Simulation summary

Compound; Space group; Case; Functional; Remark; Result; lab value
In-Ga-Zn oxide (amorphous, 3:2:1 metal atomic ratio); -; "In atom (bonded to 6 O; to 7 O without the defect; 2.96 Å from the defect) at interstitial H (charge +1; as a hydroxyl; nearest metals Ga at 2.4 Å, In at 2.5 Å, In at 2.8 Å, In at 2.9 Å and In at 3.0 Å)"; LAK on r²SCAN geometries; "such values missed their lab check, which had only other elements; a learned potential made the glass"; QCC C_Q for In-115 -281 MHz; -
Hf0.5Zr0.5O2 (polar orthorhombic, No. 29) doped with Ge and Ce on 6.25% and 6.25% of the cation sites respectively; -; fully relaxed, one Hf14Zr14Ge2Ce2O64 special quasirandom structure (SQS), single-domain, x_1 along the long axis and x_3 along P, with P referenced to fluorite; r2SCAN; not checked against measurements; d33,f of a substrate-clamped film along the c axis -4.85 pm/V; -
elementary step HCOOH* → HCO* + OH* on Rh(111) at an F precoverage of 9.9 nm⁻²; -; in-plane cell area 1.01 nm²; RPBE//rev-vdW-DF2; "the layer rearranges into a higher form than its reference, and a lower one may exist; the clean surface's value is doubtful"; difference in gas-referenced transition-state energy between the covered and clean surfaces (covered − clean) 1.10 eV; -
2H-aluminum nitride; -; iridium-for-aluminum substitution, charge 0, spin 1, about C3v symmetry, nucleus: Al with 4 N at 1.89 to 1.90 Å, 5.4 Å from the atom with the most spin, mean of 3 alike; HSE06; -; "²⁷Al quadrupolar coupling constant 1.84 MHz; asymmetry parameter of the electric-field-gradient (EFG) tensor 0.20; integrated spin magnetization in the atom's Voronoi volume 0.001 electrons"; -
monoclinic zirconia; -; iridium-for-zirconium substitution, charge -2, spin 1/2, about C1 symmetry, nucleus: Zr with 7 O at 2.06 to 2.29 Å and 1 Ir at 2.83 Å, 2.83 Å from the atom with the most spin; HSE06; "hardly checked against measurements for such a metal; this charge is never the stable one; the isotropic part lacks core polarization"; anisotropic component (A∥ − A_iso)/2 of the ⁹¹Zr hyperfine tensor 0.46 MHz; -
elementary step SiH3Cl(ads) → SiH2Cl(ads) + H(ads) on CsCl-structured RuSi(110) terminated by both Ru and Si, at CO precoverage of 6.2 nm⁻²; -; in-plane cell area 0.97 nm²; r²SCAN+rVV10//rev-vdW-DF2; "not checked against measurements; it may split as it lands"; ΔE of reaction with adsorbates at infinite separation -0.40 eV; -
gas-phase ligand exchange between SiF4 and AlI3 to form SiF3I and AlFI2; -; -; CCSD(T)//ωB97X-D3(BJ); "not checked against measurements; the saddle lies below the separated products; its basis overbinds saddles with such heavy atoms, so the barrier is probably too low"; H(TS) − H(separated reactants) at 298 K on the singlet (S = 0) surface 52.0 kJ mol⁻¹; -
antipolar orthorhombic (Pbca) HfO2 with Ho on 6.25% of the cation sites and compensating vacancies on 1.56% of the O sites; -; stress-free, one quasi-random Hf30Ho2O63 cell; PBEsol; not checked against measurements; "shortest cell edge in the pseudocubic setting 5.022 Å; pseudocubic lattice parameter bpc, with apc ≤ bpc ≤ cpc 5.066 Å; longest pseudocubic lattice constant 5.232 Å"; -
(110)-oriented silicon with hydrogen surface termination outside the reaction site; -; "band of the bend of SiH bonded to three Si (the higher in wavenumber of 2 such; 2 modes per cell) at the reacting site after the step Ge2H6(g) → GeH3* + GeH3* (at two bonded surface atoms (bare Ge and bare Ge)), in-plane cell area of 1.3 nm²"; r²SCAN+rVV10; the product may have lower forms; "harmonic frequency ω of the band's lowest-frequency mode 653 cm^-1; harmonic vibrational frequency of the band's highest mode 660 cm^-1"; -
amorphous Al2O3 (7.2 F nm⁻²); -; ligand transfer F* + SiHCl(CH3)2 → Cl* + SiHF(CH3)2, which hands Cl to a top Al atom (originally bonded to 2 O and 2 F), surface area of 1.11 nm² per cell; HSE06-D3(BJ)//r²SCAN+rVV10; "not checked against measurements; one patch of a glass that a learned potential made; the surface is metastable, as it has a lower form"; "ΔE_min of the bound states found relative to the separated reactants -1.33 eV; ΔE (most strongly bound state found → separated products) 1.16 eV"; -
diffusion of subsurface B toward the Si/Ti-terminated Ti5Si3(0001) surface; -; 2.1 B atoms/nm², from the lowest-energy site at a depth of 2.15–4.3 Å to the lowest-energy site within 2.15 Å below the surface; RPBE on rescaled rev-vdW-DF2 geometries; not checked against measurements; overall ΔE‡ (no ZPE correction) 3.09 eV; -
In-Ga-Zn oxide (amorphous, 1:3:6 metal atomic ratio); -; "H atom (neighbours Zn at 1.62 Å (which has 3 O), Zn at 1.86 Å (4 O); nearest O at 2.32 and 2.71 Å) at an O vacancy with one H 3.6 Å away (charge -1; as H on metal; the missing O was bonded to 4 Zn; the metals nearest to the vacant site are Zn at 1.6 Å, In at 1.6 Å, Zn at 1.9 Å, Zn at 3.3 Å and Zn at 3.5 Å)"; HSE06 on r²SCAN geometries; "such values missed their lab check, which had only other elements; a learned potential made the glass; metals trap two of the electrons, and in HSE06 such forms are almost never as stable as charge +1"; "²H QCC (C_Q) 0.064 MHz; EFG tensor asymmetry 0.38"; -
gas-phase dissociative ionization e⁻ + GaMe2(NMe3) → GaMe(NMe3)⁺ + CH3 + 2 e⁻; -; -; CCSD(T)//ωB97X-D3(BJ); not checked against measurements; thermodynamic threshold (T = 0 K) 8.11 eV; -
reaction HOCl + Ge(OH)(SiH3)3 → HCl + Ge(OH)(SiH3)2(OSiH3) in aqueous solution; -; 1 M undissociated species in pure water, implicit solvent only; ωB97M-V/C-PCM//B3LYP-D4; checked against only a few measurements; reaction free energy at 25 °C -358.9 kJ mol⁻¹; -
zinc-blende ZnS; F-43m; Cl on S's site next to interstitial H, charge 0, C2v symmetry, local vibrational mode: the highest of 4, an asymmetric Zn-H-Zn stretch; r2SCAN; rough, as the stretch pulls hard on its neighbours; "H→D isotope shift of the defect's harmonic vibrational frequency -475.2 cm^-1; harmonic frequency ratio r = ω(H)/ω(D) for deuterium substitution of the defect's hydrogen 1.408"; -
hafnon (hafnium silicate); -; phosphorus-for-silicon substitution paired with an yttrium-for-hafnium substitution, energetically preferred configuration in each charge state; HSE06; not checked against measurements; "charge-state transition level (0/+1) referenced to the VBM 0.03 eV; pressure derivative of the (+1/0) level position above the valence-band maximum -8 meV/GPa; ∂(E_CBM − ε(+1/0))/∂P 32 meV/GPa"; -
hexagonal gallium nitride; No. 186; Sb solute atom at an Ga lattice site near the I2 SF on (0001), net charge 0 e; HSE06 on r²SCAN geometries; "not checked against measurements; a lower structure may be missing"; "segregation energy at the site closest to the fault plane (negative = bound) -0.141 eV; ΔE_seg at the r2SCAN-preferred site near the fault (not the lowest-energy site in the present method), negative if bound -0.095 eV"; -
reaction Ni(CH2CHCH2)(Cp)* → Ni(cyclo[CCHCHCHCH])(CH2CHCH2)* + H* on Si-terminated NiSi2(111) precovered with 2.6 N(CH3)2 per nm²; -; in-plane cell area 1.15 nm²; RPBE//rev-vdW-DF2; the reactant is unbound in this method, so this means little; Ea from the adsorbed reactant 1.39 eV; -
N on O's site in amorphous Ga-Zn oxide (Ga:Zn = 1:2); -; at an O site originally bonded to Ga at 1.89 Å, Ga at 1.95 Å, Zn at 2.09 Å, Zn at 2.15 Å, Fermi level at the conduction band minimum, against ½N2 and ½O2; HISS; "a learned potential made the glass; not checked against measurements, and a related check on crystals missed; a single hole may be bound too weakly; one site in one model; may include the glass's own relaxation"; ΔEf (charge 0) 4.49 eV; -
monoclinic gallium oxide; -; silicon-for-gallium substitution paired with a native oxygen interstitial, charge +1, at a 4-fold site of Ga and a 3-fold site of O, Cs symmetry, local vibrational mode: the 2nd highest of 5; HSE06 at r²SCAN's lattice; its lab check passed, but had no case like this; ω_harm 957 cm^-1; -
cubic ruthenium aluminide; No. 221; randomly distributed substitutional W on Al sites, c = 6.1/100 per lattice site, or 12% relative to Al sites only; PBEsol; -; "minimum interatomic distance r_min for W-W pairs 3.06 Å; smallest separation between any tungsten atom and its nearest aluminum neighbour 2.91 Å; smallest separation between any tungsten atom and its nearest ruthenium neighbour 2.50 Å; minimum interatomic distance r_min for Al-Al pairs 2.90 Å; smallest separation between any aluminum atom and its nearest ruthenium neighbour 2.54 Å; minimum interatomic distance r_min for Ru-Ru pairs 2.94 Å"; -
amorphous InGaZnO4; -; "O atom (bonded to 4 Zn; 2.85 Å from the defect) at an O vacancy with one H 2.2 Å away (charge -1; as H on metal; the missing O was bonded to 1 Ga and 2 Zn; the metals nearest to the vacant site are Zn at 1.6 Å, Ga at 1.7 Å, Zn at 1.7 Å, Zn at 2.7 Å and Zn at 3.3 Å)"; r2SCAN; "not checked against measurements; a learned potential made the glass; it may ionize in a larger cell; metals trap two of the electrons, and in HSE06 such forms are almost never as stable as charge +1; without the cell's charged background, about 0.2 eV higher per unit of positive charge; with the core hole its sign may differ"; "initial-state O 1s core-level binding energy shift relative to the O average in the defect-free film -0.57 eV; initial-state chemical shift of the O 1s XPS binding energy from the same atom's defect-free value -0.33 eV"; -
cubic gallium arsenide; -; iron-for-gallium substitution, energetically preferred configuration in each charge state; HSE06; -; "charge-state transition level (−1/0) referenced to the VBM 0.34 eV; pressure derivative of the (0/-1) level position above the valence-band maximum 7 meV/GPa; ∂(E_CBM − ε(0/-1))/∂P 110 meV/GPa"; GaAs (F-43m): defect level above the valence band = 0.52 eV (for Fe, acceptor, deep)
gaseous Pt(CO)2(NCMe); -; name: (acetonitrile)dicarbonylplatinum; CCSD(T)//ωB97X-D3(BJ); "not checked against measurements; the ion may have a lower form"; EA (adiabatic, anion made up of loosely associated fragments) 0.99 eV; -